DFT results

## KGaCl₄ [Pnna]
r2SCAN+rVV10 and r2SCAN results
ν of the strongest IR band: 362 1/cm
maximum IR mode intensity: 145 km/mol
total infrared absorption intensity: 682 km/mol
ωLO,max: 397 1/cm

## Tm₆ReO₁₂ [R3̄]
r2SCAN and HSE06 results
ν of the strongest IR band: 347 1/cm
maximum IR mode intensity: 6839 km/mol
total infrared absorption intensity: 18530 km/mol
ωLO,max: 710 1/cm

## AgFe(SO₄)₂ [C2/m]
r2SCAN+U and HSE06 results
ν of the strongest IR band: 986 1/cm
maximum IR mode intensity: 3346 km/mol
total infrared absorption intensity: 10681 km/mol
ωLO,max: 1277 1/cm

## RbC₂O₂ [C2/m]
r²SCAN results
ν of the strongest IR band: 1516 1/cm
maximum IR mode intensity: 1427 km/mol
total infrared absorption intensity: 3123 km/mol
ωLO,max: 1624 1/cm

## BiAsTeSe2 [R3m]
r2SCAN+rVV10 and r2SCAN results
ν of the strongest IR band: 70 1/cm
maximum IR mode intensity: 3210 km/mol
total infrared absorption intensity: 3789 km/mol
ωLO,max: 212 1/cm

## ZnIn₂Se₂S₂ [P1]
r2SCAN+rVV10 and r2SCAN results
ν of the strongest IR band: 292 1/cm
maximum IR mode intensity: 372 km/mol
total infrared absorption intensity: 1722 km/mol
ωLO,max: 340 1/cm

## Ba₂H₃I [P3̄m1]
r²SCAN results
ν of the strongest IR band: 447 1/cm
maximum IR mode intensity: 6556 km/mol
total infrared absorption intensity: 11692 km/mol
ωLO,max: 949 1/cm

## PtSe [P42/m]
r²SCAN results
ν of the strongest IR band: 258 1/cm
maximum IR mode intensity: 20.3 km/mol
total infrared absorption intensity: 88.6 km/mol
ωLO,max: 261 1/cm